DFT results

| Formula | Space group | Case | Method | Remark | Activation energy of diffusion with equilibrium vacancies (Ta-rich) [eV] | Activation energy of diffusion with equilibrium vacancies (Si-rich) [eV] |
|---|---|---|---|---|---|---|
| TaSi2 | P6222 | copper diffusion by exchange with a vacancy, Si-substitutional, in a pair with V_Si, rich limits at Δμ_i = 0 or zero vacancy formation energy, whichever is reached first, without other compounds | optB86b-vdW on r2SCAN geometries | the same calculation in r2SCAN missed its lab check; diffusion in real samples may be far faster | 2.39 | 3.07 |